- excess Mn atom in non-crystalline InGaZnO4, q = +4 e, Fermi level in mid-gap, arithmetic mean over the global-minimum sites of the cells: DD-PBE0 on r2SCAN geometries (remark: not checked against measurements; a learned potential made the glass) formation energy with μ_Mn set to the energy of an isolated Mn atom -6.50 eV